First-principles data

[PBE0] cubic Ba2YbSbO6 (Fm-3m, No. 225) (remark: 4f levels left out): theoretical E_gap = 5.67 eV
[r2SCAN] hexagonal TaNbSe2Te2 (P-6m2, No. 187): average DOS within approximately ±0.2 eV of the Fermi level = 0.981 states/eV per atom
[PBE+D3(BJ)] monoclinic In3Al3As3Bi2Sb (Cm, No. 8) (remark: doubtful: it includes the strain energy of another functional's geometry): formation energy from the elements = -0.02 eV per atom
[PBE] V3Ag4Si6 (I4/mmm): largest single-site spin moment (m_max) = 0.950 μB
[SCAN] trigonal GaAlNAs (P3m1, No. 156): average DOS within approximately ±0.2 eV of the Fermi level = 0.094 states/eV per atom
[PBEsol] monoclinic Hf3C2N (C2/m, No. 12), (010) in-plane biaxial strain of +2.25%: theoretical E_gap = 0.00 eV
[PBE] cubic LiMg2Hg (Fm-3m, No. 225): bulk modulus B = 43 GPa
[r2SCAN] Ti6AlSiC4 (P-6m2), +3% biaxial strain in the (0001) plane: lattice parameter a = 3.161 Å, c = 17.87 Å, ρ_calc = 4.193 g/cm^3, mean distance to the closest neighbouring atom = 2.245 Å, shortest Si nearest-neighbour distance = 2.712 Å, longest center-to-vertex distance in the Si coordination polyhedron = 2.712 Å [observed: unstrained Ti3Si0.5Al0.5C2 (alloy, P63/mmc): density = 4.35 g/cm³ (polycrystal, 298 K)]
[PBEsol] CdFeTe2 (P-4m2), +3% biaxial strain in the (001) plane, other dimensions held: net magnetic moment μ = 0.00 μB/atom
[SevenNet-0 (machine-learned potential)] WRh (P-6m2): lowest q = 0 optical phonon frequency ν_opt (minus sign if imaginary) = 86.72 1/cm
[PBE] spinel CdCr2S4 (Fd-3m), spins ferromagnetic: formation energy from the elements = -0.73 eV per atom
[PBEsol] tetragonal Lu2YAlO6 (I4/m, No. 87), fixed Lu2ScAlO6 cell (remark: doubtful): orientationally averaged effective hole mass (harmonic average) = 1.692 mₑ
[r2SCAN+rVV10] rhombohedral Sn2SeTe (R-3m, No. 166): theoretical E_gap = 0.00 eV
[LDA] cubic CsMgF3 (Pm-3m, No. 221): average electronic part of the relative permittivity = 2.522, mean long-wavelength refractive index = 1.588, n_e − n_o = 0.000
[PBE+D3(BJ)] trigonal Mo3ReS7Se (P3m1, No. 156): net magnetic moment μ = 0.04 μB/atom
[SevenNet-l3i5 (machine-learned potential)] AuInSeTe (P3m1), at 6 GPa: volume = 28.5 A^3/atom